DFT results

Calculations on the transition state of the gas-phase protolysis Pt(CH3)3Cp + HBr → Pt(CH3)3Br + CpH (singlet path) with ωB97X-D3(BJ) yield a H-C distance (forming bond) of 1.92 Å and a H-C Mayer bond order (forming bond) of 0.09.
Calculations on the pre-reaction complex of the gas-phase protolysis Ga(C2H5)(OH)2 + H2O → Ga(OH)3 + C2H6 (singlet) with ωB97X-D3(BJ) yield a H-C distance (bond that the reaction forms) of 3.77 Å and a H-C Mayer bond order (bond that the reaction forms) of 0.00.